DFT results

Task: estimate the DFT-LDA result for rock salt Ga0.75Sc0.25N with O on 6.25% of the anion sites and compensating vacancies on 2.08% of the cation sites (stress-free, one quasi-random Ga35Sc12N45O3 cell) (remark: the same calculation in r2SCAN+rVV10 missed its lab check).
Answer: relative energy (wurtzite phase = 0) 395.6 meV per formula unit

Task: estimate the transition-state theory with Eckart tunneling on r²SCAN-D4//ωB97X-D3(BJ) result for ZnCl2 + SiH4 → Zn(SiH3)Cl + HCl (silylation, gas phase) (remark: not checked against measurements).
Answer: log10 of the bimolecular rate constant in cm³/(molecule·s) at 100 °C (high-pressure limit) -29.2, log10 of the bimolecular rate constant in cm³/(molecule·s) at 200 °C (high-pressure limit) -25.5, log10 of the bimolecular rate constant in cm³/(molecule·s) at 300 °C (high-pressure limit) -23.0 and log10 of the bimolecular rate constant in cm³/(molecule·s) at 400 °C (high-pressure limit) -21.2

Task: estimate the r²SCAN on HSE06 geometries result for Sc incorporated on the Hf sublattice (Sc_Hf) in monoclinic hafnia (space group P21/c) (charge 0, spin 1/2, about C1 symmetry, nucleus: O with 2 Hf at 2.02 to 2.10 Å and 1 Sc at 2.05 Å, 2.76 Å from the atom with the most spin) (remark: a lower, rearranged state exists; in a test radical the isotropic part was over 25% off the all-electron value).
Answer: ¹⁷O Fermi contact term -9.42 MHz and uniaxial hyperfine constant b of the oxygen-17 nucleus (A∥ = a + 2b) -8.86 MHz

Task: estimate the HSE06 on r²SCAN geometries result for an O atom (bonded to 1 In, 1 Ga and 1 Zn; 3.10 Å from the defect) at an O vacancy (charge 0; the missing O was bonded to 1 In and 2 Ga; nearest metals Ga at 1.9 Å, In at 2.2 Å, Ga at 3.0 Å, In at 3.0 Å and Zn at 3.5 Å) in amorphous InGaZnO4 (remark: such values missed their lab check; a learned potential made the glass; includes a lasting rearrangement of the glass).
Answer: oxygen-17 quadrupolar coupling C_Q 5.42 MHz

Task: estimate the r²SCAN on HSE06 geometries result for C incorporated on the N sublattice (C_N) in wurtzite aluminum nitride (charge 0, spin 1/2, about Cs symmetry, nucleus: Al with 3 N at 1.89 Å and 1 C at 1.93 Å, 1.93 Å from the atom with the most spin) (remark: the isotropic part lacks core polarization).
Answer: isotropic component of the aluminum-27 hyperfine interaction -24.9 MHz and ²⁷Al dipolar hyperfine coupling b (A∥ = a_iso + 2b) 0.90 MHz

Q: What does r²SCAN on HSE06 geometries give for P incorporated on the Si sublattice (P_Si) in zircon-type hafnium orthosilicate (charge -2, spin 1/2, about C1 symmetry, nucleus: O with 1 Si at 1.67 Å and 2 Hf at 2.10 to 2.12 Å, 2.72 Å from the atom with the most spin) (remark: this charge is never the stable one)?
A: The ¹⁷O CQ is -2.19 MHz and the Voronoi atomic spin population ρ is 0.013 electrons.

Q: What does rev-vdW-DF2 give for Zn(C2H5)2Cl adsorbed on the Ru (0001) facet?
A: The minimum adsorbate–surface Zn–Ru distance is 2.50 Å, the minimum adsorbate–surface C–Ru distance is 2.31 Å, the minimum adsorbate–surface Cl–Ru distance is 2.58 Å, the adsorbate Zn–C bond length is 2.25 Å, the internal C-C bond length of the adsorbate is 1.52 Å and the adsorbate Zn–Cl bond length is 2.27 Å.

Task: estimate the rev-vdW-DF2//r²SCAN+rVV10 result for C2H6 on a Si(100)-(2×1) slab whose dimer atoms each carry one F (coverage 0.85 per nm², intact) (remark: not checked against measurements).
Answer: adsorption energy, negative when adsorption is favourable -0.14 eV

Q: What does ωB97M-V//PBE0-D3(BJ) give for the gas-phase reaction [Ga(nPr)3]2 → 2 Ga(nPr)3?
A: The ΔH_298K of dissociation is 14.9 kJ/mol, the ΔG (298 K, 1 bar) is -36 kJ/mol, the ΔG (500 K, 1 bar) is -74 kJ/mol and the ΔG (700 K, 1 bar) is -112 kJ/mol.

Task: estimate the RPBE result for hexagonal Al3Zr4 (space group P6/mmm) (remark: not checked against measurements).
Answer: total Fermi surface area, summed over both spins 17.8 Å⁻², ⟨vF⟩ 4.90 ×10⁵ m/s and N(EF) 0.512 states/(eV atom)

Task: estimate the scalar-relativistic r²SCAN result for an isolated pair of neutral C and Ba atoms (lowest electronic state found, positive if the Ba end is positive).
Answer: dipole moment with the atoms 0.15 Å apart 2.92 D, dipole moment with the atoms 0.2 Å apart 2.74 D, dipole moment with the atoms 0.25 Å apart 2.44 D, dipole moment with the atoms 0.3 Å apart 5.21 D, dipole moment with the atoms 0.35 Å apart 4.76 D and dipole moment with the atoms 0.4 Å apart 4.33 D

Q: What does r2SCAN meta-GGA give for an interstitial F atom (F_i) in 4H-silicon carbide (4H polytype, charge +1) (remark: such values missed their lab check; the frozen core may make Si's shifts 10 to 20% too large)?
A: The initial-state shift in Si 2p core-electron binding energy (ΔCEBE) from its perfect-crystal value, for a single atom 3.2 Å from the defect center is 0.45 eV.

Q: What does HSE06 on r²SCAN geometries give for heavily tin-doped 3C-SiC (F-43m, doping concentration 1.5×10²¹ cm⁻³, 3.12% Si-site substitution) (periodic array of neutral dopants, at the undoped r2SCAN lattice, no spin-orbit coupling) (remark: not checked against measurements)?
A: The host-core-aligned shift of the valence band maximum (VBM) with doping is 0.018 eV, the valence-band-edge spectral weight after doping is 94 %, the projection of the VBM state onto Sn is 3.1 %, the conduction-band shift ΔEc relative to the undoped crystal, aligned at the host cores is 0.013 eV, the spectral weight retained by the conduction band edge is 98 % and the Sn character at the bottom of the conduction band is 4.2 %.

Q: What does CCSD(T)//PBE0-D3(BJ) give for the gas-phase reaction TaF5(NHMe2) → TaF5 + HNMe2 (remark: not checked against measurements)?
A: The bond dissociation enthalpy at 298 K is 153.6 kJ/mol.

Task: estimate the rev-vdW-DF2//r²SCAN+rVV10 result for the reaction N-InMe2* + NH3 → N-InMe(NH2)* + CH4 (co-reactant's ligand exchange; following N-H* + InMe3 → N-InMe2* + CH4; the grafted In is bonded to one N and two NH2 of the surface) on β-Si3N4(0001) with 6.0 NH2 and 6.0 NH per nm² (1.50 nm² cell) (remark: not checked against measurements).
Answer: ΔE_ads before reaction (negative if bound) -0.37 eV, reaction energy from separated reactants to separated products -0.54 eV, overall reaction energy at the best site found, separated reactants to separated products -0.64 eV, reaction energy excluding product desorption (separated reactants to adsorbed products) -0.69 eV and energy required to desorb the gaseous product 0.16 eV

Q: What does harmonic transition-state theory on optB88-vdW//rev-vdW-DF2 give for the reaction Cu(iPr-amd)* + H* → Cu* + HiPr-amd* on Cu(111) (HiPr-amd: N,N'-diisopropylacetamidine, iPr-amd: N,N'-diisopropylacetamidinate) (remark: the same calculation in rev-vdW-DF2 missed its lab check on barriers; the saddle is only one stage's, and another may be higher; DFT didn't follow the whole path)?
A: The log10 of the forward rate constant in s⁻¹ at 200 °C, per site at unit coverages is 4.9, the log10 of the forward rate constant in s⁻¹ at 300 °C, per site at unit coverages is 6.3, the log10 of the forward rate constant in s⁻¹ at 400 °C, per site at unit coverages is 7.3 and the lg(k_rev/s⁻¹) at 300 °C, site-normalised, unit coverages is 6.5.

Q: What does transition-state theory on optB88-vdW//r²SCAN+rVV10 give for the reaction [C2F3O2]* + HfCl4 → Cl* + [C2F3O2]HfCl3 at a full inhibitor layer of CF3COOH (bound by CF3COOH + OH* → C2O2F3* + H2O; 3.4 per nm²) on OH-terminated amorphous SiO2 (4.1 OH nm⁻²) (1.45 nm² cell, gas at 10 Pa) (remark: not checked against measurements; an unconfirmed saddle; one patch of a glass that a learned potential made; the slab has a lower form; with estimated vibrations)?
A: The log10 of the net turnover frequency in s⁻¹ at 150 °C, neglecting competing reactions is -6.5, the log10 of the net turnover frequency in s⁻¹ at 250 °C, neglecting competing reactions is -5.5 and the log10 of the net turnover frequency in s⁻¹ at 350 °C, neglecting competing reactions is -4.7.

Q: What does r2SCAN meta-GGA give for Σ3 (111)[1-10] symmetric tilt grain boundary of CsCl-structured RuAl with substitutional Al on Ru sites (3.24 solute atoms per nm²)?
A: The d_min(Al-Ru) is 2.40 Å, the minimum Al-Al internuclear distance is 2.62 Å, the Bader charge of the Al solute is 1.65 e and the expansion normal to the boundary relative to the clean boundary is 0.08 Å.

Q: What does transition-state theory on r²SCAN+rVV10 give for the reaction AlEt3 → C6H14Al* + H* (by C-H scission; AlEt3 = triethylaluminium) on W(110) (clean surface) (1.13 nm² cell, gas at 10 Pa) (remark: this method missed its lab check on sticking probabilities; a lower path may exist; a lower, reacted state exists; with estimated vibrations)?
A: The Arrhenius activation energy at 250 °C, relative to the adsorbed state is 0.32 eV, the base-10 logarithm of the Arrhenius A factor for reaction from the adsorbed precursor state in s⁻¹ at 250 °C is 12.7, the lg(k/s⁻¹) for the reaction starting from the adsorbed state, 250 °C is 9.6, the log10 of the rate constant of the reverse reaction in s⁻¹ at 250 °C is 3.2 and the log10 of the reactive sticking probability at 250 °C is 0.0.

Q: What does DLPNO-CCSD(T)/CBS//B3LYP-D4 plus ωB97M-V/SMD solvation give for the splitting of the silicon–nitrogen bond of Si(NH2)2-NH in the Si(NH2)2NH(SiH2NH) ring, a molecular model of silicon nitride, through H3O⁺-mediated acid hydrolysis in water (3 further explicit waters, etchant at 1 mol/L, associative path) (remark: this method missed its lab check)?
A: The ΔG(separated reactants → reactant complex) at 25 °C is -9.7 kJ/mol, the Gibbs energy of activation Δ‡G for TS1 measured from the isolated reactants (formation of the Si-O bond, 25 °C) is 5.5 kJ/mol, the ΔG of the first intermediate (adduct) vs. separated reactants at 25 °C is -5.0 kJ/mol, the Gibbs free energy of the second intermediate (adduct) relative to the separated reactants at 25 °C is -0.9 kJ/mol, the relative free energy ΔG of the adduct INT3 at 25 °C with the separated reactants as reference is -63.8 kJ/mol and the ΔG‡ of TS4 measured from the separated reactants at 25 °C (step with 2 H transfers) is -37.6 kJ/mol.

Task: estimate the PBEsol + Landauer transport result for the Σ5 (210) symmetric tilt grain boundary about the [001] axis in L12 Al3Sc, with Zn substituting for Sc (2.68 solute atoms per nm²) (remark: the same calculation in r2SCAN missed its lab check on pure metals' clean boundaries; may not be converged).
Answer: solute-induced increase in specific grain boundary resistance 0.58 fΩ m², area-specific resistance 2.06 fΩ m², mean electron reflection probability 54.4 % and Landauer–Büttiker conductance per unit area 0.2639 ×10¹⁵ S/m²

Q: What does RPBE give for B at the Σ5 (001) twist grain boundary in fcc Ir (one solute atom per 0.74 nm²) (remark: the same calculation in r2SCAN missed its lab check)?
A: The solute binding energy at the most stable site relative to an interstitial site in bulk Ir, negative if bound is -1.25 eV.

Q: What does rev-vdW-DF2 give for an ordered monolayer of the aminosilane C15H35NSi (O-H* + R-SiMe2(NMe2) → O-SiMe2R* + HNMe2, R = undecyl) on OH-covered (0001) face of α-Al2O3 bearing 15.3 bridging OH groups per square nanometre (2.56 molecules per nm², 2 per cell) (remark: this kind of calculation missed its lab check; such tilts were far too large)?
A: The average tail tilt angle from the surface normal is 58 deg.

Task: estimate the HSE06 hybrid DFT result for an O vacancy plus 2 extra F atoms near the interface between (001)-oriented bixbyite In2O3 and an amorphous Al2O3 overlayer (1.2 Å into the amorphous Al2O3 from interface 1) (remark: one site in one model).
Answer: net spin magnetic moment in charge state 0 0.00 Bohr magnetons

Q: What does HSE06 on r²SCAN+rVV10 geometries give for HfO2 with the monoclinic P21/c structure and dual cation substitution by La (6.25%) and W (3.12%) (stress-free, one quasi-random Hf29La2WO64 cell) (remark: not checked against measurements)?
A: The highest occupied state relative to that of the ferroelectric Pca2_1 phase (anion alignment) is 0.02 eV and the conduction-band-minimum shift from the polar Pca21 phase's value, anion-aligned is -0.05 eV.

Q: What does r²SCAN + Boltzmann transport with a constant mean free path give for tetragonal Nb3Si2 (space group P4/mbm) (r2SCAN structure) (remark: this method missed its lab check)?
A: The apparent carrier conc. n_Hall at 295 K (from magnitude of avg. RH) is 2.69 ×10²² cm⁻³ and the 295 K Hall mobility per nm of MFP is 1.81 cm² V⁻¹ s⁻¹.

Task: estimate the DFT-LDA result for wurtzite AlN with Ca on 8.33% of the cation sites and Hf on 8.33% of the cation sites (stress-free, one quasi-random Al40Ca4Hf4N48 cell) (remark: the same calculation in r2SCAN+rVV10 missed its lab check).
Answer: kt2 (electromechanical coupling) 11.5 %

Q: What does HSE06 hybrid DFT give for vanadium on a lattice site in diamond-cubic germanium (remark: an unsure finite-size correction; spin-orbit coupling matters here, and is left out; may be too deep; less sure for a partly filled d or f shell; this method missed its lab check)?
A: The (0/−1) acceptor level above the valence band is 0.04 eV and the (0/−1) acceptor level below the conduction band is 0.72 eV.

Task: estimate the DFT (PBEsol) result for zinc blende Zn0.67Mg0.33O with Be on 8.33% of the cation sites (stress-free, one quasi-random Zn28Mg16Be4O48 cell) (remark: not checked against measurements).
Answer: relative energy (wurtzite phase = 0) 18.3 meV per formula unit

Q: What does r2SCAN meta-GGA give for Mo substituted at the Ti position in non-crystalline Ti42C17N41 (mean over sites) (remark: not checked against measurements; a learned potential made the glass; sites were chosen for an easy hop of the host's atom)?
A: The defect-pair binding energy with a neighbouring V_Ti (positive: attractive, negative: repulsive) is 0.00 eV, the vacancy exchange barrier with a neighboring Ti vacancy is 1.92 eV and the vacancy-hop activation energy relative to Ti self-diffusion (migration barrier difference minus binding energy) is 0.51 eV.

Task: estimate the r²SCAN-D4//ωB97X-D3(BJ) result for gaseous HfMe3⁻ (singlet, anion of: trimethylhafnium).
Answer: singlet–triplet splitting ΔEST (triplet minus singlet, no ZPE) 0.46 eV

Q: What does scalar-relativistic PBE0 give for the nitrogen–cadmium neutral-atom pair in isolation (lowest electronic state found, relative to the separate atoms) (remark: not checked against measurements)?
A: The pair potential V(r) at r = 1 Å is 51.06 eV, the pair potential V(r) at r = 1.1 Å is 32.52 eV, the pair potential V(r) at r = 1.2 Å is 20.71 eV, the pair potential V(r) at r = 1.3 Å is 13.08 eV, the pair potential V(r) at r = 1.4 Å is 8.158 eV and the pair potential V(r) at r = 1.5 Å is 5.007 eV.